r2SCAN+rVV10 predicts that a vacuum-separated Hf₀.₅Zr₀.₅O₂ (101) slab containing 8 cation planes and constructed from the non-centrosymmetric orthorhombic structure (space group Pca2_1) (polar axis c, Hf and Zr in alternate planes, with 1 × (F⁻ added on the positive face and O replaced by F on the negative face) per 37 Å² cell) (remark: not checked against measurements) has a mean bond length of F bound to 1 cation (at the polarization's negative face) of 1.91 Å, a mean Bader charge of F bound to 1 cation (at the polarization's negative face) of -0.71 e, a mean bond length of oxygen with 3 cation neighbours on the negatively polarised face of 2.12 angstrom and an average net Bader charge of O with 3 cation neighbors at the P− surface of -1.31 e.